Simulation summary

Task: estimate the r²SCAN result for CaMgGa3 (Cmcm, No. 63).
Answer: permittivity at 633 nm (ε1) -0.14 and permittivity at 633 nm (ε2) 20

Task: estimate the r²SCAN result for Ba3Mg7Au4 (C2/m, No. 12).
Answer: plasma frequency 3.63 eV, rms Fermi velocity 4.54 ×10⁵ m/s, resistivity times mean free path 18.9 ×10⁻¹⁶ Ω m², lowest plasma frequency 2.69 eV, highest plasma frequency 4.45 eV and resistivity times mean free path along best axis 13.4 ×10⁻¹⁶ Ω m²

Q: What does r²SCAN give for Pd2ZrTe4 (Cmcm)?
A: The electrons per atom (filled shells, Pd 4d) is 9.3, the band centre from the Fermi level (filled shells, Pd 4d) is -3.06 eV, the electrons per atom (filled shells, Zr 4d) is 2.9, the band centre from the Fermi level (filled shells, Zr 4d) is -2.62 eV, the electrons per atom (filled shells, Te 5s) is 1.8 and the band centre from the Fermi level (filled shells, Te 5s) is -11.62 eV.

Task: estimate the r2SCAN+U result for FeTiMoO6 (P42nm, No. 102).
Answer: density 5.02 g/cm³